Calculations on the reaction W(CO)6 → W(CO)5* + CO* (dissociative adsorption) on clean Nb(110) (periodic surface cell, 1.23 nm²) with r2SCAN+rVV10 (remark: the saddle covers only a later part of the step; the saddle may be that of another motion) yield a W-C distance at the transition state (a bond that the reaction breaks) of 3.35 Å and a lower bound on the transition state's imaginary frequency of 204 cm-1.
With r2SCAN+rVV10, we obtain for the reaction W(CO)6 → W(CO)5* + CO* (dissociative adsorption) on clean Ir(111) (periodic surface cell, 1.02 nm²) (remark: other bonds change too) a W-C distance at the transition state (a bond that the reaction breaks) of 2.32 Å and a lower bound on the transition state's imaginary frequency of 36 cm-1.